Simulation summary

| compound | space group | method | remark | result |
|---|---|---|---|---|
| LuAlSi | Cmcm | RPBE + Boltzmann transport | the same calculation in r2SCAN missed its lab check | electron-phonon resistivity at 673 K along [100] 28.5 micro-ohm cm; phonon-limited electrical resistivity along b at 673 K 69.0 micro-ohm cm; electrical resistivity due to phonon scattering at 673 K, current along c 37.6 micro-ohm cm; average electrical resistivity over crystal directions at 673 K, phonon scattering only 39.4 micro-ohm cm |
| platinum cobaltate (CoPtO₂) | R3̄m | PBEsol + Boltzmann transport | the same calculation in r2SCAN missed its lab check; may not be converged | electron-phonon resistivity at 673 K along [100] 6.21 micro-ohm cm; electrical resistivity due to phonon scattering at 673 K, current along c 1160 micro-ohm cm; average electrical resistivity over crystal directions at 673 K, phonon scattering only 9.29 micro-ohm cm |